First-principles data

compound, symmetry, system, method, remark, ΔE_sub [eV]
ScBi4SbTe9, Cm, "Ge substituting for Bi (site 3 of 4), 1 in 12", r2SCAN+rVV10+SOC, doubtful: it includes the strain energy of another functional's geometry, 0.62
Ca2Pd9Bi, "P4/mmm, tetragonal", "Zn_Pd defect (site 1 of 4), sublattice concentration 1/18", r2SCAN+SOC, -, -0.08
ScAs3S6, "P2_1/m, monoclinic", "Cl_S defect (site 2 of 6), sublattice concentration 1/24", MACE-MPA-0+D3(BJ) (machine-learned potential), -, -0.37
Sc4ZrZn, P4/mmm, "Ag substituting for Zn, 1 in 4", DFT-LDA, doubtful: it includes the strain energy of another functional's geometry, 0.33
Sc2CrPt9, P4/mmm, "Mn substituting for Sc, 1 in 4", PET-OMat-S (machine-learned potential), -, 2.81
Fe3PtPdNi3, "P4mm, tetragonal", "Ag_Pd defect, sublattice concentration 1/4", HSE, doubtful: it includes the strain energy of another functional's geometry, 1.57
Mg7Sb, "Fm-3m, cubic", "Cd_Mg defect (next to 12 Mg), sublattice concentration 1/28", MS2, doubtful: it includes the strain energy of another functional's geometry, -0.35
NbTi3O8, "Pmm2, orthorhombic", "N_O defect (site 2 of 6), sublattice concentration 1/16", HSE, doubtful: it includes the strain energy of another functional's geometry, 2.71